First-principles data

O$_{4}$PoTe (C2/c) | HSE06 with spin-orbit coupling where it matters, at 300 K | density-of-states mass of the electrons in HSE06 1.56 mₑ
β-gallia (C2/m) | HSE06 with spin-orbit coupling where it matters, at 300 K | density-of-states mass of the electrons in HSE06 0.27 mₑ